Computed values

Q: What does r²SCAN-L give for B2 PdTi (Pm$\bar{3}$m, no. 221)?
A: The density of states within about 0.2 eV of the Fermi level is 1.620 states/eV per atom and the mean Fermi velocity is 3.384 10⁵ m/s.

Task: estimate the PET-MAD-S 1.6 (machine-learned potential) result for Ag$_2$O$_6$PV (C2/m, no. 12) (under biaxial strain of -1% in the (100) plane).
Answer: energy relative to the unstrained cell 1.482 meV/atom and mean in-plane stress, positive in tension -1.954 GPa